## HfSe3 (space group P21/m)
DFT-LDA results
theoretical largest spacing between adjacent energy levels near the Fermi level: 0.201 eV
theoretical HOMO-LUMO gap: 0.201 eV
measured: optical gap = 1.02 eV (ZrSe3 type, diffuse reflectance spectroscopy)